Simulation summary

cubic O$_{7}$Sc$_{2}$V$_{2}$ in Fd-3m / r2SCAN+U / stiffness coefficient c$_{11}$ 417 GPa / stiffness coefficient c$_{12}$ 126 GPa / stiffness coefficient c$_{44}$ 80.0 GPa
tetragonal BiIn$_{4}$Te$_{3}$ in I4/mmm / r2SCAN+rVV10 / per-atom electron population of the occupied Bi(6s) states 1.7 / E$_{F}$-referenced center of mass of the occupied Bi 6s partial DOS -10.83 eV / per-atom electron population of the occupied Bi(6p) states 3.3 / E$_{F}$-referenced center of mass of the occupied Bi 6p partial DOS -2.65 eV / per-atom electron population of the occupied In(5s) states 1.4 / E$_{F}$-referenced center of mass of the occupied In 5s partial DOS -4.92 eV
monoclinic MgO$_{6}$Si$_{2}$Sn in C2/c, 119Sn Mössbauer parameters / r²SCAN / isomeric shift of Sn referred to CaSnO$_{3}$ or SnO$_{2}$ 3.19 mm/s / QS(Sn) 2.01 mm/s / electric field gradient V$_{zz}$ at Sn -23.8 ×10²¹ V/m² / η of the EFG at Sn 0.33
monoclinic Ga$_{2}$La$_{4}$P in C2/m / r²SCAN / plasma frequency ω$_{p}$ 2.10 eV / Fermi-surface rms average of v$_{F}$ 2.55 ×10⁵ m/s / interconnect figure of merit ρλ 31.3 ×10⁻¹⁶ Ω m² / lowest plasma frequency ω$_{p}$ 1.79 eV / maximum plasma frequency 2.34 eV / electrical resistivity times electron mean free path (ρ·λ) for transport along the best axis 26.5 ×10⁻¹⁶ Ω m²
SrYAuTe2S in Cmcm / HSE06 / theoretical lowest direct bandgap 1.47 eV / theoretical band gap including spin-orbit coupling 1.27 eV / theoretical smallest same-k valence-to-conduction gap with SOC 1.36 eV
cubic AlCoHfZn in F-43m / r²SCAN / total magnetic moment per atom 0.00 μB per atom
Rb3Mg2PaO6 in C2/m / r²SCAN / electron density-of-states effective mass 14 m_e / effective density of states for electrons at T = 300 K 1.3e+21 cm^-3 / energy separation to the next conduction band 0.52 eV / m$_{h}$* 2.1 m_e / hole density-of-states effective mass 2.6 m_e / effective density of states in the valence band at 300 K 1e+20 cm^-3
monoclinic Cs$_{3}$NpSe$_{6}$Sr$_{2}$ in C2/m / r2SCAN+rVV10 / DOS-weighted average of E − E$_{VBM}$ over occupied Se 4p states -1.27 eV
TiIBr2 in Amm2 / r2SCAN+U+rVV10 / ⟨μ$_{spin}$(Ti)⟩ including induced moments 1 μ_B
tetragonal AlCoFe$_{4}$ in P4/mmm / r²SCAN / formation enthalpy -0.13 eV atom⁻¹
monoclinic Cd$_{2}$IrK$_{2}$O$_{6}$ in C2/m / r²SCAN / size of the spin moment per iridium atom with spin-orbit interaction included 1.03 μ_B
orthorhombic CaIrSnZn in Cmc2$_{1}$ / r²SCAN / volume 20.4 Å³/atom
orthorhombic CoGa$_{3}$ in Cmcm / r²SCAN / unscreened Drude plasma frequency ħω_p 2.64 eV / lowest bare plasma energy over all polarisations 2.11 eV / lowest plasmon excitation energy 15.24 eV / solar absorptivity of the opaque material 42 % / visible transmittance T$_{vis}$ at a film thickness of 10 nm 12 % / spectral extent of optical hyperbolicity 0.00 eV
CsAs2Se4 in P-1 / r2SCAN+rVV10 shifted to the HSE06 gap / theoretical blueshift of the absorption onset from the bandgap 0.20 eV / direct absorption onset at α = 10 μm⁻¹ 2.26 eV / direct absorption coefficient at 589 nm 0.00 per μm / ideal PCE at 0.5 μm absorber thickness (direct transitions only) 17.6 %
rhombohedral B$_{2}$Fe$_{2}$O$_{7}$Sr in R32 / r2SCAN+U / energy above the ground-state hull 67 meV/atom / ρ$_{calc}$ 3.03 g/cc
Ba6RhAu in C2/m / r2SCAN+rVV10 / interband ε$_{2}$ at 3 eV 6.0 / interband ε$_{2}$ at 5 eV 2.2
tetragonal MnRu$_{3}$Ti$_{4}$ in P4/mmm / r²SCAN / mean Bader charge on titanium atoms 1.34 e / mean Bader charge on manganese atoms -0.91 e / mean Bader charge on ruthenium atoms -1.49 e
orthorhombic AlBa$_{2}$CeS$_{5}$ in Cmc2$_{1}$ / r2SCAN+rVV10 shifted to the HSE06 gap / static refractive index n(0) 2.08 / high-frequency relative permittivity 4.33 / n at 589 nm 2.14 / birefringence in the long-wavelength limit 0.043 / birefringence (λ = 589 nm) 0.050 / direct absorption onset at α = 1 μm⁻¹ 3.03 eV
K3As in P63/mmc / r2SCAN+rVV10 / average Bader volume of K 26.7 Å³ / average Bader volume of As 65.4 Å³
Sc2Mn3Si4 in P21/c / r²SCAN / relative change in magnetic moment per unit volumetric strain, (dM/M)/(dV/V) 1.79 / bulk modulus (K) 86.4 GPa
hexagonal BInTa$_{2}$ in P6$_{3}$/mmc / r²SCAN / interband ε$_{2}$ at 3 eV 16 / interband ε$_{2}$ at 5 eV 12
monoclinic Na$_{3}$S$_{6}$Tb$_{2}$Tm in C2/m / r2SCAN shifted to the HSE06 gap / static refractive index n(0) 2.22 / high-frequency relative permittivity 4.91 / n at 589 nm 2.32 / birefringence in the long-wavelength limit 0.115 / birefringence (λ = 589 nm) 0.143 / constringence 16
tetragonal Cd$_{2}$GaKO$_{4}$ in I-42m / r²SCAN / average Bader volume of K 17.0 Å³ / average Bader volume of Cd 17.0 Å³ / average Bader volume of Ga 8.8 Å³ / average Bader volume of O 14.8 Å³
tetragonal Cu$_{2}$PdZr$_{2}$ in P4/mbm / r²SCAN / electric field gradient V$_{zz}$ at Zr -5.24 ×10²¹ V/m² / η of the EFG at Zr 0.19 / modulus of the zirconium nuclear quadrupole coupling e²Qq/h 22.3 MHz / highest pure quadrupole resonance frequency of zirconium 6.65 MHz / electric field gradient V$_{zz}$ at Pd 9.48 ×10²¹ V/m² / η of the EFG at Pd 0.00
Sr8RhPt2 in C2/m / r²SCAN / density of electronic states at ε$_{F}$ 0.45 per eV per atom
BaTiSe3 in P63/mmc / r2SCAN+rVV10 / Ti–Se nearest-neighbor distance 2.55 angstrom / Ba–Se nearest-neighbor distance 3.51 angstrom
tetragonal Co$_{3}$Ti$_{4}$W in P4/mmm / r²SCAN / ε$_{1}$ at 633 nm 7.3 / imaginary relative permittivity (2nk) at 633 nm 21
tetragonal RbS$_{2}$Tl in I4/mcm / HSE06 / theoretical lowest direct bandgap 2.38 eV / theoretical band gap including spin-orbit coupling 2.35 eV / theoretical smallest same-k valence-to-conduction gap with SOC 2.35 eV
tetragonal Co$_{3}$CuSc$_{4}$ in P4/mmm / r²SCAN / shear modulus 55.8 GPa / Young's modulus 141 GPa / Poisson's ratio 0.26 / ρ$_{calc}$ 5.47 g/cc / bulk modulus (K) 98.6 GPa / universal anisotropy index (5G_V/G$_{R}$ + K$_{V}$/K$_{R}$ − 6) 0.02
monoclinic CoN$_{3}$Sr in C2/m / r²SCAN / bulk modulus K 52 GPa
tetragonal Cl$_{7}$Cr$_{2}$Cs$_{2}$Rb in I4/mmm / r2SCAN+U+rVV10 / volume 27.7 Å³/atom
monoclinic C$_{8}$H$_{3}$BrS$_{3}$ in P2$_{1}$/c / r2SCAN+rVV10 / hole effective mass along the b axis 3.7 m_e / hole effective mass along c 5.2 m_e